Compound	Symmetry	System	Method	Remark	Result
(11-20) Ru3Ir2Ni surface	P3m1	d_slab = 4.0 Å	r²SCAN+rVV10	-	E_vac − E_F 4.7 eV
Mg3PdZn	C2/m	(110) surface, 8.7 Å film	MS-B86bl	doubtful	electronic density of states near the Fermi level (within about 0.2 eV) 0.398 states/eV per atom
AgAlO2	Pna21	Y substituting for Ag, 1 in 8	r²SCAN0	-	theoretical HOMO-LUMO gap 1.933 eV
(100) Cu2Zn3 surface	Fdd2	d_slab = 8.7 Å	HSE06	-	electronic density of states near the Fermi level (within about 0.2 eV) 0.260 states/eV per atom
Ca2Pd	P-62m	-	PET-OMat-S (machine-learned potential)	without LO-TO splitting	maximum zone-center phonon frequency (no LO-TO splitting) 225 cm^-1
SrCo4O8	R-3m	neutral O vacancy (site 2 of 2), 26-atom cell, from the pure elements	PBEsol	-	formation enthalpy 2.9 eV
rhombohedral perovskite BiAlO3	-	-	HSE06	-	theoretical largest spacing between adjacent energy levels near the Fermi level 4.156 eV; theoretical HOMO-LUMO gap 4.156 eV
CsCuS	Cmcm	Cl substituting for S, 1 in 12	PBEsol	-	theoretical HOMO-LUMO gap 0.000 eV
Sr2LaInTe4	P2/m	neutral La-on-Sr antisite (site 1 of 2), 32-atom cell	WC	doubtful	net spin magnetization integrated over the cell 0.000 μB; largest local magnetic moment (spin contribution) 0.000 μB
RuCuZn2	P4/mmm	neutral copper vacancy, cell size N_atoms = 32	vdW-DF-cx	-	electronic density of states near the Fermi level (within about 0.4 eV) 0.422 states/eV per atom
Y5Cu4Al	P4/mmm	(101) surface, 10.1 Å film	PBEsol	doubtful	electronic density of states near the Fermi level (within about 0.2 eV) 0.949 states/eV per atom
Ni8N	Fm-3m	-	HISS	-	largest local magnetic moment (spin contribution) 0.873 μB